DFT results

According to PET-OMat-S (machine-learned potential), PtCu2Ti in No. 123 has a Voigt–Reuss–Hill shear modulus of 33.70 GPa, a Hill-averaged Young's modulus of 94.13 GPa, a second-order elastic constant C11 of 189.7 GPa, a second-order elastic constant C12 of 163.1 GPa, a second-order elastic constant C13 of 122.8 GPa and a second-order elastic constant C33 of 178.0 GPa.
At the PET-OMAD-S (machine-learned potential) level, Pb2Hg3CdSi2P8 in No. 5 shows a Voigt–Reuss–Hill shear modulus of 26.40 GPa, a Hill-averaged Young's modulus of 69.83 GPa, a Poisson's ratio ν_H in the Hill approximation of 0.322, a longitudinal sound speed in the polycrystalline material of 3.995 km/s, a v_t (polycrystal) of 2.046 km/s and a Debye temperature Θ_D from the average sound velocity of 238.0 K.
According to PET-OMAD-S (machine-learned potential), In8N3As4Bi in No. 156 has a Voigt–Reuss–Hill shear modulus of 14.51 GPa, a Hill-averaged Young's modulus of 40.34 GPa, a second-order elastic constant C11 of 77.54 GPa, a second-order elastic constant C12 of 45.27 GPa, a second-order elastic constant C13 of 50.69 GPa and a second-order elastic constant C33 of 112.6 GPa.
At the PET-MAD-S 1.6 (machine-learned potential) level, Ga3Sr4Si in No. 25 shows a Voigt–Reuss–Hill shear modulus of 24.14 GPa, a Hill-averaged Young's modulus of 58.80 GPa, a Poisson's ratio ν_H in the Hill approximation of 0.218, a longitudinal sound speed in the polycrystalline material of 4.069 km/s, a v_t (polycrystal) of 2.444 km/s and a Debye temperature Θ_D from the average sound velocity of 258.5 K.
According to r2SCAN meta-GGA, Ru2Co2Ag in I4mm (remark: doubtful: the run may have ended in a false, metastable or unconverged electronic or spin state) has a Voigt–Reuss–Hill shear modulus of 58.55 GPa, a Hill-averaged Young's modulus of 144.9 GPa, a second-order elastic constant C11 of 180.3 GPa, a second-order elastic constant C12 of -3.53 GPa and a second-order elastic constant C13 of 124.9 GPa.
At the GGA-PBEsol level, MnCd4Se4Te in No. 82 shows a Voigt–Reuss–Hill shear modulus of 14.56 GPa, a Hill-averaged Young's modulus of 39.83 GPa, a second-order elastic constant C11 of 66.44 GPa, a second-order elastic constant C12 of 40.08 GPa, a second-order elastic constant C13 of 44.32 GPa and a second-order elastic constant C33 of 61.12 GPa.
At the MACE-MPA-0 (machine-learned potential) level, Sc3Te2S2 in No. 12 shows a Voigt–Reuss–Hill shear modulus of 18.98 GPa, a Hill-averaged Young's modulus of 49.12 GPa, a Poisson's ratio ν_H in the Hill approximation of 0.294, a longitudinal sound speed in the polycrystalline material of 3.896 km/s, a v_t (polycrystal) of 2.105 km/s and a Debye temperature Θ_D from the average sound velocity of 238.7 K.
According to PET-OMat-S (machine-learned potential), MnIrCoSn in F-43m has a Voigt–Reuss–Hill shear modulus of 68.73 GPa, a Hill-averaged Young's modulus of 182.6 GPa, a second-order elastic constant C11 of 230.8 GPa, a second-order elastic constant C12 of 149.9 GPa, a second-order elastic constant C44 of 98.00 GPa and a Poisson's ratio ν_H in the Hill approximation of 0.328.
At the PET-OMAD-S (machine-learned potential) level, Al2ZnSnN4 in Pm (on the lattice of Sc2ZnSnN4) shows a Voigt–Reuss–Hill shear modulus of 72.12 GPa, a Hill-averaged Young's modulus of 168.0 GPa, a Poisson's ratio ν_H in the Hill approximation of 0.165, a longitudinal sound speed in the polycrystalline material of 6.368 km/s, a v_t (polycrystal) of 4.033 km/s and a Debye temperature Θ_D from the average sound velocity of 551.1 K.
According to PET-OMAD-S (machine-learned potential), Ga6Ba in No. 63 has a Voigt–Reuss–Hill shear modulus of 16.77 GPa, a Hill-averaged Young's modulus of 45.23 GPa, a Poisson's ratio ν_H in the Hill approximation of 0.348, a longitudinal sound speed in the polycrystalline material of 3.420 km/s, a v_t (polycrystal) of 1.650 km/s and a Debye temperature Θ_D from the average sound velocity of 198.9 K.
According to MACE-MPA-0 (machine-learned potential), Ti3HfSe8 in No. 12 has a Voigt–Reuss–Hill shear modulus of 33.61 GPa, a Hill-averaged Young's modulus of 80.34 GPa, a Poisson's ratio ν_H in the Hill approximation of 0.195, a longitudinal sound speed in the polycrystalline material of 3.922 km/s, a v_t (polycrystal) of 2.414 km/s and a Debye temperature Θ_D from the average sound velocity of 279.3 K.
At the MACE-MPA-0 (machine-learned potential) level, GaCaP2O8 in No. 12 shows a Voigt–Reuss–Hill shear modulus of 37.35 GPa, a Hill-averaged Young's modulus of 93.85 GPa, a Poisson's ratio ν_H in the Hill approximation of 0.257, a longitudinal sound speed in the polycrystalline material of 5.900 km/s, a v_t (polycrystal) of 3.376 km/s and a Debye temperature Θ_D from the average sound velocity of 479.2 K.
At the MACE-MPA-0 (machine-learned potential) level, Hf2VIn in P4/mmm shows a Voigt–Reuss–Hill shear modulus of 52.57 GPa, a Hill-averaged Young's modulus of 136.9 GPa, a second-order elastic constant C11 of 173.2 GPa, a second-order elastic constant C12 of 72.70 GPa, a second-order elastic constant C13 of 96.07 GPa and a second-order elastic constant C33 of 163.0 GPa.
At the SevenNet-l3i5 (machine-learned potential) level, Ba2ZrNbO6 in P4/mmm shows a Voigt–Reuss–Hill shear modulus of 74.08 GPa, a Hill-averaged Young's modulus of 191.4 GPa, a second-order elastic constant C11 of 248.8 GPa, a second-order elastic constant C12 of 124.4 GPa, a second-order elastic constant C13 of 87.26 GPa and a second-order elastic constant C33 of 282.4 GPa.
At the PET-OMat-S (machine-learned potential) level, Ta2Ti2N3 in No. 139 shows a Voigt–Reuss–Hill shear modulus of 157.8 GPa, a Hill-averaged Young's modulus of 397.8 GPa, a second-order elastic constant C11 of 517.0 GPa, a second-order elastic constant C12 of 131.1 GPa, a second-order elastic constant C13 of 146.0 GPa and a second-order elastic constant C33 of 622.2 GPa.
According to r2SCAN meta-GGA, HgAsSb in No. 156 (remark: doubtful: it relaxed to a cell whose proportions differ from the given one's by over 8%) has a Voigt–Reuss–Hill shear modulus of 10.58 GPa, a Hill-averaged Young's modulus of 27.20 GPa, a second-order elastic constant C11 of 67.08 GPa, a second-order elastic constant C12 of 13.41 GPa, a second-order elastic constant C13 of 17.16 GPa and a second-order elastic constant C33 of 15.29 GPa.